- Ag2CO3 [C2/c]: r²SCAN CBM effective mass 0.53 m₀
- hexagonal GeSb2Te4 [R-3m]: r²SCAN+rVV10 CBM effective mass 0.15 m₀
- lithium indium hydride Li3InH6 [#14]: r²SCAN CBM effective mass 0.64 m₀
- lithium cerium nitride Li2CeN2 [#164]: r²SCAN CBM effective mass 11.00 m₀
- rubidium zinc beryllium fluoride RbZnBe3F9 [#188]: r²SCAN CBM effective mass 0.63 m₀
- BaLaBiO4 [Imma]: r²SCAN CBM effective mass 0.77 m₀
- C14H11N3O4 [P21]: r²SCAN+rVV10 CBM effective mass 5.70 m₀
- K2TlBO3 [Pmmn]: r²SCAN CBM effective mass 0.76 m₀
- calcium silver scandium sulfide CaAgScS3 [#11]: r²SCAN CBM effective mass 0.60 m₀
- C5H7O2Tl [Iba2]: r²SCAN+rVV10 CBM effective mass 1.60 m₀
- cesium silver fluoride Cs5AgF6 [#12]: r²SCAN CBM effective mass 0.60 m₀
- FeP2O7 [#4]: r²SCAN+U CBM effective mass 3.50 m₀
- thallium hafnium molybdenum oxide Tl8HfMo6O24 [#12]: r²SCAN CBM effective mass 4.90 m₀
- C8H11ClCoN3O5P [#12]: r²SCAN+rVV10 CBM effective mass 23.00 m₀
- RbCu2(SO4)2(OH)·H2O [#8]: r²SCAN CBM effective mass 37.00 m₀
- EuCsI2Cl [#127]: r²SCAN+rVV10 CBM effective mass 0.56 m₀